| formula | case | theory | remark | result |
|---|---|---|---|---|
| clean NiSi(010) surface (indexed in Pnma with b as the shortest axis) | C atom (bonded to H and 2 C, and to Ni of the surface) of intact adsorbed pyrrole, surface concentration Γ = 0.89 nm⁻² | RPBE ΔSCF on r²SCAN+rVV10 geometries | not checked against measurements; the thin slab distorts; the surface is metastable, as it has a lower form | core-level C 1s binding-energy shift (relative to C bonded to H and 2 C in gaseous pyrrole, after adding the adsorbate-free surface's work function) -0.69 eV |
| hydroxylated m-ZrO2(001) at a bridging OH coverage of 7.5 nm⁻² | C atom (in C7H11HfN; bonded to H, 2 C and Hf; one of 5 alike) of the adsorbed product of the step O-H* + O-Hf(C5H5)(NMe2)2* → (O)2Hf(C5H5)(NMe2)* + HNMe2 (earlier: HfCp(NMe2)3 binds at O-H and loses NMe2 as HNMe2), surface concentration Γ = 0.93 nm⁻² | HSE06 ΔSCF on r²SCAN+rVV10 geometries | not checked against measurements; the product may have lower forms | C 1s XPS chemical shift vs. C bonded to H, 2 C and Hf in the free HfCp(NMe2)3 molecule -0.22 eV |
| amorphous SiO2 surface at a coverage of 4.1 Si-CH3 groups per nm² | C atom (in a molecule with no bond to the surface; bonded to 2 H, O and C; one of 3 alike) of intact adsorbed (3-aminopropyl)triethoxysilane, surface concentration Γ = 0.69 nm⁻² | PBEsol ΔSCF on r²SCAN+rVV10 geometries | not checked against measurements; one small patch, and a learned potential made the glass | core-level C 1s binding-energy shift (relative to C bonded to 2 H, O and C in gaseous APTES) -0.35 eV |
| bare Mo(110) | C atom (bonded to H and 2 C, and to Mo of the surface; C-C 1.43 to 1.45 Å, C-surface Mo 2.53 Å; one of 3 alike) of intact adsorbed benzaldehyde, coverage 0.89 per nm² | PBEsol ΔSCF on r²SCAN+rVV10 geometries | not checked against measurements | core-level C 1s binding-energy shift (relative to C bonded to H and 2 C in gaseous benzaldehyde, a mean over 3 such atoms, after adding the adsorbate-free surface's work function) -1.35 eV |
| SiO2 on the polar faces of 4H-SiC | C atom (bonded to 4 Si at 1.85 to 2.14 Å; 3.0 Å from the defect's centre; 3.9 Å into the 4H-SiC from the interface at the Si face (0001) of 4H-SiC) at a C vacancy (charge -2; 6.4 Å into the 4H-SiC from the interface at the Si face (0001) of 4H-SiC) in a stack | r²SCAN ΔSCF on HSE06 geometries | atoms' shifts narrowly missed their lab check; one small model of the interface | C 1s core-level shift (CLS) referenced to the average binding energy inside the 4H-SiC with the defect absent -1.36 eV |
| bare AlN (10-10) substrate | C atom (in C2H6N; bonded to 3 H and N; one of 2 alike) of reacted Ta(NMe2)5 (split into C8H24N4Ta (on Al and N) and C2H6N (on Al)), surface concentration Γ = 0.59 nm⁻² | PBEsol ΔSCF on r²SCAN+rVV10 geometries | not checked against measurements; other products may be lower | C 1s core-level shift referenced to C with 3 H neighbours and one N neighbour in Ta(NMe2)5 vapour -0.54 eV |
| bare rutile TiO2(110) | C atom (in C6H18HfN3; bonded to 3 H and N; one of 6 alike) of the adsorbed product of the step Hf(NMe2)4 → Hf(NMe2)3* + NMe2*, coverage 0.87 per nm² | HSE06 ΔSCF on r²SCAN+rVV10 geometries | not checked against measurements; the product may have lower forms | C 1s core-level shift (CLS) vs. C bonded to 3 H and N in gas-phase TDMAH, averaged over 8 such atoms -0.02 eV |
| Ge(100)-2×1 surface saturated with H–Ge–Ge–OH dimers, all oriented the same way within a row | C atom (in C6H18HfN3; bonded to 3 H and N; one of 6 alike) of the adsorbed product of the step O-H* + Hf(NMe2)4 → O-Hf(NMe2)3* + HNMe2, surface concentration Γ = 0.78 nm⁻² | r²SCAN ΔSCF on r²SCAN+rVV10 geometries | not checked against measurements; the product may have lower forms | C 1s core-level shift (CLS) vs. C bonded to 3 H and N in gas-phase TDMAH, averaged over 8 such atoms -0.65 eV; C 1s ΔE_i, initial-state part, relative to C bonded to 3 H and N in gaseous Hf(NMe2)4, averaged over 8 such atoms 0.44 eV; final-state part of the C 1s binding-energy shift vs. the mean of 8 C atoms bonded to 3 H and N in gas-phase Hf(NMe2)4 -1.09 eV |
| bare (100)-oriented silicon surface with asymmetric dimers in a primitive (2×2) pattern | C atom (bonded to 3 H and C; one of 4 alike) of intact adsorbed Hf(NEtMe)4, surface concentration Γ = 0.42 nm⁻² | HSE06 ΔSCF on r²SCAN+rVV10 geometries | not checked against measurements | ΔBE(C 1s) vs. C bonded to 3 H and 1 C in Hf(NEtMe)4(g) 0.15 eV |
| bare W(110) surface | C atom (bonded to 2 H and 2 C; one of 2 alike) of intact adsorbed (benzene)(1,3-cyclohexadiene)ruthenium, surface concentration Γ = 0.88 nm⁻² | PBEsol ΔSCF on r²SCAN+rVV10 geometries | not checked against measurements; partly dissociated, with a bond stretched by over 18% | core-level C 1s binding-energy shift (relative to C bonded to 2 H and 2 C in gaseous Ru(C6H6)(chd), after adding the adsorbate-free surface's work function) 0.14 eV |
| β-Si3N4(10-10) with 4.5 NH2 and 4.5 NH per nm² | C atom (bonded to 3 H and Ga; C-Ga 2.00 Å; one of 2 alike) of intact adsorbed GaMe3, coverage 0.76 per nm² | PBEsol ΔSCF on r²SCAN+rVV10 geometries | not checked against measurements | C 1s BE shift relative to C coordinated to 3 H and one Ga in trimethylgallium (TMG) vapor -1.96 eV |
| bare Rh(111) | C atom (in CH2; bonded to 2 H, and to 3 Rh of the surface) of the adsorbed product of the step Me* → CH2* + H* (earlier: Me is adsorbed alone), coverage 1.01 per nm² | RPBE ΔSCF on r²SCAN+rVV10 geometries | not checked against measurements; the product may have lower forms | C 1s BE shift from C with 4 bonded H neighbors in CH4 vapor (WF of the adsorbate-free surface added) -2.15 eV |
| bare MgO (100) substrate | C atom (in a molecule with no bond to the surface; bonded to 3 H and N; one of 6 alike) of intact adsorbed HfCp(NMe2)3, surface concentration Γ = 0.71 nm⁻² | r²SCAN ΔSCF on r²SCAN+rVV10 geometries | not checked against measurements | BE(C 1s) − BE(C 1s of C bound to 3 H and one N in gas-phase HfCp(NMe2)3) -0.29 eV; C 1s XPS binding energy shift due to initial-state effects, relative to C attached to 3 H and N in HfCp(NMe2)3 precursor vapor 0.67 eV; C 1s binding energy shift due to final-state effects (reference: C attached to 3 H and one N in an isolated CpHf(NMe2)3 molecule) -0.96 eV |
| bare w-ZnO(10-10) | C atom (in C5HF6O2; bonded to H and 2 C) of reacted hexafluoroacetylacetone (enol) (split into C5HF6O2 (on Zn) and H (on O)), surface concentration Γ = 0.75 nm⁻² | r²SCAN ΔSCF on r²SCAN+rVV10 geometries | not checked against measurements; other products may be lower | C 1s core-level shift (CLS) referenced to C bonded to H and 2 C atoms in gas-phase hexafluoroacetylacetone (Hhfac) -1.88 eV; initial-state part of the C 1s shift (relative to C bonded to H and 2 C in gaseous Hhfac) -0.57 eV; final-state (screening) part of the C 1s shift (relative to C bonded to H and 2 C in gaseous Hhfac) -1.31 eV |
| amorphous InGaZnO4 with 6.9 OH per nm² | C atom (in C8H19N2OW; bonded to 3 H and C; one of 6 alike) of the adsorbed product of the step O-W(NtBu)2(NMe2)* + H2O → O-W(NtBu)2(OH)* + HNMe2 (earlier: W(NtBu)2(NMe2)2 binds at O-H and loses NMe2 as HNMe2), coverage 0.86 per nm² | HSE06 ΔSCF on r²SCAN+rVV10 geometries | not checked against measurements; one small patch, and a learned potential made the glass; the surface is metastable, as it has a lower form; the product may have lower forms | core-level C 1s binding-energy shift (relative to C bonded to 3 H and C in gaseous W(NtBu)2(NMe2)2) -0.28 eV |
| bare (0001) surface of α-Al2O3 | C atom (bonded to O and Co; C-O 1.17 Å, C-Co 1.74 Å; one of 2 alike) of intact adsorbed dicobalt hexacarbonyl tert-butylacetylene, surface concentration Γ = 0.73 nm⁻² | PBEsol ΔSCF on r²SCAN+rVV10 geometries | not checked against measurements; a bond of the surface opens; less sure, as electrons probably drifted into a level that the hole pulls down | core-level C 1s binding-energy shift (relative to C bonded to O and Co in gaseous CCTBA, a mean over 6 such atoms) -0.05 eV |